Calculated properties

rVV10 gives trigonal CoTcCl$_{6}$ (P$\bar{3}$1m) a theoretical max. energy gap near E$_{F}$ of 0.251 eV and a theoretical highest occupied to lowest unoccupied eigenvalue gap of 0.251 eV.